- amorphous Al2O3 surface bearing 7.2 OH groups per nm², reaction O-H* + GaMe3 → O-GaMe2* + CH4 (GaMe3 = trimethylgallium) at a full inhibitor layer of (dimethylamino)trimethylsilane (bound by SiMe3(NMe2) + H* → SiC3H9* + C2H7N; 2.7 per nm²), less one molecule per cell,, 1.11 nm² cell, gas at 10 Pa: transition-state theory on r2SCAN+rVV10 (remark: not checked against measurements; one patch of a glass that a learned potential made; the slab has a lower form; with estimated vibrations) E_a(from adsorbed state, 250 °C) in the Arrhenius rate law 0.36 eV, log10(A / s⁻¹) for the reaction from the adsorbed state at 250 °C 13.1, log10 k_fwd (k_fwd in s⁻¹, adsorbed reactant) at 250 °C 9.7, base-10 logarithm of the reverse rate coefficient in s⁻¹ at 250 °C -6.1, activation energy from the local Arrhenius slope for gaseous product desorption at 250 °C 0.14 eV, log10 of the frequency factor for desorption of the gaseous product in s⁻¹ at 250 °C 12.5
- SiHMe3 adsorbed on bare C54-TiSi2(001), coverage 0.64 per nm², intact: optB88-vdW (remark: the thin slab distorts; the surface is metastable, as it has a lower form; at best metastable, as a reacted form is lower in r2SCAN+rVV10) min. d(H–Ti), adsorbate H to surface Ti 1.94 Å
- an isolated pair of neutral He and Cr atoms, lowest electronic state found: scalar-relativistic r2SCAN splitting between the two lowest-energy electron configurations found (R = 0.25 Å) 0.97 eV, splitting between the two lowest-energy electron configurations found (R = 0.3 Å) 0.75 eV, splitting between the two lowest-energy electron configurations found (R = 0.35 Å) 0.53 eV, splitting between the two lowest-energy electron configurations found (R = 0.4 Å) 0.27 eV, splitting between the two lowest-energy electron configurations found (R = 0.45 Å) 0.01 eV, splitting between the two lowest-energy electron configurations found (R = 0.5 Å) 0.25 eV
- the reaction Rh(acac)(CO)2* + H* → Rh(CO)2* + Hacac* on Rh(111), Hacac: acetylacetone (enol), acac: acetylacetonate: rev-vdW-DF2 (remark: this method puts whole depositions too far uphill) reaction energy E_rxn, non-interacting separate adsorbates 0.32 eV
- layered hexagonal (held flat) GaN with Be on 8.33% of the cation sites and O on 8.33% of the anion sites, stress-free, one quasi-random Ga44Be4N44O4 cell: r2SCAN+rVV10 effective coordination number of gallium 3.6, mean bond distance of Ga to its bonded neighbours 1.929 Å, effective coordination number of beryllium 3.0, mean bond distance of Be to its bonded neighbours 1.695 Å, effective coordination number of nitrogen 3.4, mean bond distance of N to its bonded neighbours 1.904 Å
- P21/c monoclinic phase of ZrO2 with Be dopants at 6.25% of cation sites and charge-neutralizing O vacancies at 3.12% of sites, stress-free, one quasi-random Zr30Be2O62 cell: HSE06 on r2SCAN+rVV10 geometries (remark: not checked against measurements) highest occupied electronic level measured from that of the polar Pca2_1 structure, with energies lined up at the anions 0.04 eV, E_CBM − E_CBM(polar Pca21 phase), aligned at the anions 0.14 eV
- gas-phase reaction Mo(CO)5 + Si(NH2)4 → MoH(NHSi(NH2)3)(CO)5, second reactant: a molecular model of an amino group; surface modeled: silicon nitride: transition-state theory with Eckart tunneling on PW6B95-D3(BJ)//ωB97X-D3(BJ) (remark: not checked against measurements; the pair has a much lower bound form, so the molecule may stay on the site instead) log10(k_∞/cm³ molecule⁻¹ s⁻¹) at 100 °C -28.6, log10(k_∞/cm³ molecule⁻¹ s⁻¹) at 200 °C -25.7, log10(k_∞/cm³ molecule⁻¹ s⁻¹) at 300 °C -23.7, log10(k_∞/cm³ molecule⁻¹ s⁻¹) at 400 °C -22.4
- the gas-phase dissociation Bi(SiH3)⁺ → Bi + SiH3⁺: ωB97M-V//ωB97X-D3(BJ) (remark: not checked against measurements) dissociation energy (T = 0 K) 2.52 eV
- fluorinated m-HfO2(-111) with 18.3 F/nm², ligand transfer F* + TiCl4 → Cl* + TiFCl3, which hands Cl to a top Hf atom (originally bonded to 5 F and 3 O; already with 1 Cl in place of as many F), 1.31 nm² cell: HSE06-D3(BJ)//r2SCAN+rVV10 (remark: r2SCAN+rVV10 missed its lab check on barriers; the ligand ends on another atom; the saddle may be that of another motion; the starting surface has a lower form; the surface is metastable, as it has a lower form) maximum energy climb along the path through desorption, from any state to a later one 0.71 eV
- Sn-doped antipolar orthorhombic Pbca Hf0.5Zr0.5O2 with 18.8% of the cation sites occupied by Sn, stress-free, one quasi-random Hf13Zr13Sn6O64 cell: HSE06 on r2SCAN+rVV10 geometries (remark: not checked against measurements) calculated energy band gap (counting any defect levels) 5.10 eV
- KAu4Sn6 in Fddd, r2SCAN structure, axes a < b < c: PBEsol + Boltzmann transport with a constant mean free path (remark: not checked against measurements) transverse ordinary magnetoresistance Δρ/ρ_0 (three-axis mean, B × mean free path = 100 T·nm) 7.4 %, transverse ordinary magnetoresistance Δρ/ρ_0 (three-axis mean, B × mean free path = 1000 T·nm) 130 %, longitudinal Lorentz-force magnetoresistance Δρ/ρ_0 (three-axis mean, B × mean free path = 100 T nm) 4.1 %, longitudinal Lorentz-force magnetoresistance Δρ/ρ_0 (three-axis mean, B × mean free path = 1000 T nm) 42 %
- Cl interstitial in amorphous In-Ga-Zn-O (In:Ga:Zn = 2:1:1), at a site where it rests at charge -1 as a chloride ion, with Cl bonded to Zn at 2.33 Å, Zn at 2.60 Å, Fermi level at the conduction band minimum, against ½Cl2: r²SCAN (remark: a learned potential made the glass; not checked against measurements; one site in one model) defect formation energy, q = -1 -1.27 eV